First-principles data

Task: estimate the TM result for La4IrSe2S [P2/m].
Answer: electronic density of states near the Fermi level (within about 0.4 eV) 0.666 states/eV per atom

Q: What does r2SCAN meta-GGA give for Au replacing Pd (Au_Pd) (site 4 of 5) in tetragonal FeNbPd14 [#123] (1 in every 28 substituted)?
A: The electronic density of states near the Fermi level (within about 0.4 eV) is 0.893 states/eV per atom, the near-EF spin polarization is -12.44 %, the total spin magnetic moment of the cell is 9.035 Bohr magnetons and the max. atomic spin moment ms is 3.602 Bohr magnetons.

Q: What does r2SCAN meta-GGA give for tetragonal Al5LaRh [#123]?
A: The electronic density of states near the Fermi level (within about 0.4 eV) is 0.270 states/eV per atom.

Task: estimate the SevenNet-l3i5+D3(BJ) (machine-learned potential) result for S replacing O (S_O) (site 4 of 4) in triclinic La2O4Zn [#2] (1 in every 16 substituted).
Answer: energy of substitution 1.8 eV

Task: estimate the DFT-LDA result for Co replacing Cu (Co_Cu) in hexagonal BaCuSn [#187] (1 in every 8 substituted).
Answer: electronic density of states near the Fermi level (within about 0.4 eV) 0.766 states/eV per atom, near-EF spin polarization -5.93 %, total spin magnetic moment of the cell 2.003 Bohr magnetons and max. atomic spin moment ms 1.166 Bohr magnetons

Task: estimate the vdW-DF-cx result for trigonal Pt3SSe4Te [#156].
Answer: electronic density of states near the Fermi level (within about 0.4 eV) 0.277 states/eV per atom

Q: What does BEEF-vdW give for the (100) surface of PtNi3Al4 [I4/mmm] (4.1 Å film)?
A: The electronic density of states near the Fermi level (within about 0.2 eV) is 0.658 states/eV per atom.

Q: What does HSE06 hybrid DFT give for Ru replacing Zr (Ru_Zr) in B1 NZr (Ru doping level: 3.7%)?
A: The electronic density of states near the Fermi level (within about 0.4 eV) is 0.262 states/eV per atom.

Q: What does WC give for Cs2Ga2As2O [C2/m]?
A: The formation enthalpy is -1.0 eV/atom.

Task: estimate the r2SCAN meta-GGA result for Pb substituting for Ti in Ti2Te [I4/mmm] (1 in 18).
Answer: energy of substitution 2.2 eV

Task: estimate the r2SCAN meta-GGA result for a neutral Ta antisite on the Ge site (Ta_Ge) (site 1 of 2) in tetragonal Ge2O8TaY [#82] (24-atom supercell).
Answer: calculated maximum bandgap in the neighbourhood of the Fermi energy 3.541 eV and calculated HOMO-LUMO energy gap ΔEHL 0.000 eV

Task: estimate the r2SCAN meta-GGA result for Sb replacing Sn (Sb_Sn) in rhombohedral Co4Ga3Sn [#166] (1 in every 4 substituted).
Answer: cell length a 4.120 Å, length of lattice vector c 20.50 Å, mean distance between the dopant and its 8 nearest neighbours 2.537 Å and relative change in volume per atom 0.143 %